Calculated properties

With r2SCAN+rVV10, we obtain for Pd₃Ru₂Sb₅ (space group P2₁/m, no. 11) an energy of formation of -0.3 eV per atom.

Calculations on Al₂Co₂₀MnB₇ (space group Fm3̄m, no. 225) with DFT-r2SCAN yield an energy of formation of -0.2 eV per atom.

Calculations on CuSrO₂ (space group P4₂/mmc, no. 131) with r2SCAN+U yield a shear modulus of 53 GPa and a Young's modulus of 140 GPa.

Calculations on silver cadmium iodide (space group I4̄2m, no. 121) with r2SCAN+rVV10 yield an energy of formation of -0.4 eV per atom.

Calculations on vanadium dioxyfluoride (space group P1, no. 1) with DFT-r2SCAN yield a density of 3.62 g/cm³, an energy above competing phases of 28 meV/atom and a cohesive energy of 5.43 eV/atom.

With DFT-r2SCAN, we obtain for TiMnSi (space group P-62m) a largest atomic moment of 3.07 μB, a magnetisation of 0.67 T, a size of the spin polarisation at Fermi level of 29 % and a lead of parallel spins over the best other order of 80 meV per magnetic atom.

With DFT-r2SCAN, we obtain for WNbAlMgN₄(101) (space group Pmma, no. 51) (remark: may be polar) a surface energy of 3.0 J/m².

Calculations on Sc4ZrN2 (space group R-3m) with DFT-r2SCAN (remark: the magnetic order is undecided) yield a net moment of 0.2 μB per atom.

Calculations on RuAu₂Te₃ (space group C2/c, no. 15) with r2SCAN+rVV10 yield an energy of formation of -0.2 eV per atom.

With DFT-PBEsol, we obtain for Co5Cu3Be8 (space group Pm-3m) a density of 6.63 g/cm³, an energy above competing phases of 16 meV/atom and a states at Fermi level of 0.29 per eV per atom.

Calculations on TiZrF₆ (space group Fm3̄m, no. 225) with r2SCANh yield a theoretical band gap of 1.5 eV.

With PBEsol+DMFT at 600 K, we obtain for Mo₈Ba₈O₂₃ (space group P4/mmm, no. 123) (double counting: following, bands: pbesol, kelvin: 600) a magnetic ions' share of the states at the poorer edge of the gap by DMFT, taken as 0 if there is no gap or a wide band sets it of 0.00 %.

With DFT-r2SCAN, we obtain for ZnNi₂B₂ (space group Cmmm, no. 65) an energy of formation of -0.2 eV per atom.

Calculations on LaThC (space group P3m1) with r2SCAN+rVV10 yield a theoretical band gap of 0.0 eV.

Calculations on FeCo4Ga3 (space group P4/mmm) with the RPA on formation and cohesion (on r2SCAN's orbitals) (remark: from ferromagnetic hcp Co) yield a formation energy by the RPA of -0.22 eV per atom.

Calculations on GaFeMg (space group Cmcm, no. 63) with DFT-r2SCAN yield a largest atomic moment of 2.53 μB, a magnetisation of 0.00 T, a size of the spin polarisation at Fermi level of 0.00 % and a lead of parallel spins over the best other order of -37 meV per magnetic atom.

With DFT-r2SCAN, we obtain for BaCaNi3Ge2 (space group Pmma) a net moment of 0.0 μB per atom.

With DFT-r2SCAN, we obtain for BeNi₂Si₂ (space group P3̄m1, no. 164) a shear modulus of 107 GPa and a Young's modulus of 270 GPa.

With r2SCAN+U, we obtain for V₂CoO₅ (space group C2/c, no. 15) (remark: not an altermagnet) a spin polarisation of a current along its best direction of 0.00 %, a largest altermagnetic splitting of 0.00 eV and a mean altermagnetic splitting of 0.000 eV.

Calculations on Sn₇GaV₁₄Nb₁₀H₂(110) (space group Cmmm, no. 65) with DFT-PBEsol yield a surface energy of 2.0 J/m².

Calculations on D8m pentatungsten trisilicide(001) with DFT-r2SCAN yield a surface energy of 2.4 J/m².

Calculations on Mo3O5 (space group P-1) with r2SCAN+U yield a volume of 13 Å³ per atom.

With DFT-r2SCAN, we obtain for Co₃VY (space group P3m1, no. 156) a net moment of 0.0 μB per atom.

With r2SCAN+U, we obtain for Mo₄NaO₁₂ (space group I4̄2m, no. 121) a volume of 13 Å³ per atom.

Calculations on Ga₂Be₄Ge₃SiN₁₀(051) (space group C2, no. 5) with DFT-r2SCAN (remark: may be polar) yield a surface energy of 2.3 J/m².

Calculations on Co₅Mo₄LiGe₅(231) (space group I4̄, no. 82) (non-spin-polarized) with r2SCAN+rVV10 (remark: may be polar) yield a surface energy of 2.7 J/m².

Calculations on Fe₃ZnN₄ (space group P4̄3m, no. 215) (double counting: following, bands: r2scan, kelvin: 600) with r2SCAN+DMFT at 600 K yield a magnetic ions' share of the states at the poorer edge of the gap by DMFT, taken as 0 if there is no gap or a wide band sets it of 0.00 %.

With DFT-r2SCAN, we obtain for PtAu2ZrO5 (space group P4mm) a net moment of 0.0 μB per atom.

Calculations on MoW₇ (space group R3̄m, no. 166) with DFT-r2SCAN yield a net moment of 0.0 μB per atom.

With DFT-r2SCAN, we obtain for BeYBO₄ (space group I4̄, no. 82) a bulk modulus of 175 GPa.

Calculations on mercury(II) fluoride (space group Cmce, no. 64) with DFT-HSE06 yield a theoretical least direct gap of 2.78 eV.

With r2SCAN+U+rVV10, we obtain for ZrNiF₇ (space group P2₁/c, no. 14) (remark: the magnetic order is undecided) a largest atomic moment of 0.95 μB, a magnetisation of 0.11 T and a lead of parallel spins over the best other order of 0.0 meV per magnetic atom.